Crystal	System	Theory	Remark	Result
In-Ga-Zn oxide (amorphous, 1:1:4 metal atomic ratio)	In atom (bonded to 6 O at 2.07 to 2.33 Å), non-defective cell, melt-quench realization 4	HSE06 on r2SCAN geometries	such values missed their lab check, which had only other elements; a learned potential made the glass	¹¹⁵In quadrupole coupling C_Q (eQV_zz/h) 91 MHz
gas-phase dissociative electron attachment e⁻ + MoO(acac)2 → MoO(acac)⁻ + acac	acac: acetylacetonato	ωB97M-V//ωB97X-D3(BJ)	not checked against measurements; spin-contaminated	thermochemical reaction threshold ΔE(0 K) 3.47 eV
the gas-phase dissociation AlH2(NiPr2)⁺ → AlH2⁺ + NiPr2	-	ωB97M-V//ωB97X-D3(BJ)	not checked against measurements	ΔE of dissociation at 0 K 3.43 eV
CHCCHCCH* → CHCCH* + CHC* on Si-terminated PtSi(011) (b < a < c)	-	harmonic transition-state theory on RPBE//rev-vdW-DF2	a much lower path may exist	log₁₀ of the forward rate constant kf (s⁻¹) at 200 °C -7.9; log₁₀ of the forward rate constant kf (s⁻¹) at 300 °C -4.1; log₁₀ of the forward rate constant kf (s⁻¹) at 400 °C -1.4; log10(k_rev/s⁻¹) at 300 °C, per site at unit coverages -4.9
indium zinc oxide (amorphous, 2 In per 1 Zn)	O atom (bonded to 1 In and 2 Zn; 3.26 Å from the defect) at an O vacancy (charge +2; the missing O was bonded to 1 In and 3 Zn; nearest metals Zn at 2.0 Å, Zn at 2.0 Å, Zn at 2.3 Å, In at 2.7 Å and In at 3.3 Å)	HSE06 on r2SCAN geometries	such values missed their lab check; a learned potential made the glass	¹⁷O quadrupole coupling constant (C_Q) 4.45 MHz
amorphous In-Ga-Zn oxide (In:Ga:Zn = 2:1:1)	O atom (neighbours Zn at 1.93 Å (which has 4 O), Zn at 1.95 Å (4 O), In at 2.14 Å (6 O), Ga at 2.16 Å (5 O); 3.12 Å from the defect) at an O vacancy (charge 0; the missing O was bonded to 1 Ga and 2 Zn; nearest metals Ga at 1.6 Å, Zn at 1.6 Å, Zn at 2.8 Å, Zn at 3.0 Å and Zn at 3.3 Å)	r2SCAN ΔSCF	not checked against measurements; a learned potential made the glass	ΔEB(O 1s) with respect to the pristine-film O average -0.12 eV
solution equilibrium [In(H2O)6]^3+ + C5H10NO2S^- <=> [In(C5H10NO2S)(H2O)4]^2+ + 2 H2O with water as the solvent	ligand, in any protonation state: L-methioninate	LC-ωPBE-D3(BJ)/SMD//B3LYP-D4 with no outer waters	the same calculation in ωB97M-V/SMD missed its lab check; the method's mean absolute error on like measurements is 8.8 log units	log K for binding at 25 °C 19.7
half-reaction [SbF3(OH)3]⁻(aq) + 2 H⁺(aq) + 2 e⁻ → [SbF3(OH)]⁻(aq) + 2 H2O	-	ωB97M-V/SMD//B3LYP-D4 with no outer waters	this method missed its lab check; the method's mean absolute error on like measurements is 0.49 V	standard reduction potential vs. SHE 0.56 V